H-terminated Si(110), neutral Te atom on Si's site, 1.25 nm² simulation cell | RPBE//r2SCAN+rVV10 (remark: r2SCAN+rVV10 missed its lab check) | segregation energy from the sixth atomic layer to the top atomic layer (negative if favourable): 1.01 eV | segregation energy from the sixth atomic layer to the third atomic layer (negative if favourable): 0.04 eV | segregation energy from the sixth atomic layer to the fourth atomic layer (negative if favourable): -0.02 eV | segregation energy from the sixth atomic layer to the top atomic layer, with that site's H gone to the gas as ½ H2 (negative if favourable): -1.34 eV
rutile TiO2 with 1 Y for Ti and 1 V for Ti in 8 formula units, lowest arrangement found, stress-free, space group Cm, the ideal rutile cell's axes a ≤ b | DFT (LDA) (remark: the same calculation in PBEsol on the r2SCAN+rVV10 structure missed its lab check; functionals give different forms of the rutile cell) | optical permittivity along a: 6.46 | optical permittivity along b: 6.46 | optical permittivity along c: 7.23
amorphous 3:2:1 indium-gallium-zinc oxide, O atom (bonded to 2 Ga and 1 Zn; 3.59 Å from the defect) at interstitial H (charge +1; as a hydroxyl; nearest metals Ga at 2.4 Å, In at 2.6 Å, Zn at 2.6 Å, Ga at 2.8 Å and In at 3.1 Å) | HSE06 on r2SCAN geometries (remark: such values missed their lab check; a learned potential made the glass) | quadrupole coupling C_Q of ¹⁷O: 4.44 MHz
Ti(NMe2)4 adsorbed on bare Ir(111), molecular adsorption, coverage 0.98 nm⁻² | r2SCAN+rVV10 | net Bader charge on the adsorbate: 0.29 e | work function change on adsorption: -2.22 eV
technetium–lead neutral-atom pair in isolation, lowest state found, a positive value means Pb is the positive end of the dipole | scalar-relativistic r2SCAN | dipole moment (0.4 Å apart): 0.50 D | dipole moment (0.45 Å apart): -3.14 D | dipole moment (0.5 Å apart): -6.10 D | dipole moment (0.6 Å apart): -0.77 D | dipole moment (0.7 Å apart): -0.86 D | dipole moment (0.8 Å apart): -0.69 D
xenon–tungsten neutral-atom pair in isolation, lowest electronic state found, interaction energy divided by the bare nuclear Coulomb repulsion | scalar-relativistic r2SCAN (remark: not checked against measurements; lacks spin-orbit coupling, which matters here) | screening function (2 Å apart): 0.000230 | screening function (2.2 Å apart): 0.000125 | screening function (2.4 Å apart): 6.06e-05 | screening function (2.6 Å apart): 2.8e-05 | screening function (2.8 Å apart): 1.18e-05 | screening function (3 Å apart): 3.73e-06
hexagonal VSi2 [P6222], freestanding [2-1-10]-oriented nanowire, 0.79 nm in diameter,, modeled as a periodic V6Si12 cell of 18 atoms | DFT-r2SCAN (remark: partly reconstructed from the ideal cut; magnetic here, unlike the bulk, perhaps spuriously; functionals differ widely on its moments) | largest atomic magnetic moment: 1.08 μB | lowest atomic magnetic moment (negative if opposed to the largest): -1.08 μB | net sum of the atomic magnetic moments (per 18-atom cell): 0.00 μB
additional rhodium atom in the amorphous Ru80P20 matrix, relaxation started from the biggest holes in the network, averaged over sites | PBEsol on r2SCAN geometries (remark: not checked against measurements; a learned potential made the glass) | solution energy (against bulk Rh): 0.37 eV